crystal; space group; functional; volume [Å³/atom]
Cu₂SnSb; R3̄m, rhombohedral; LDA; 18.5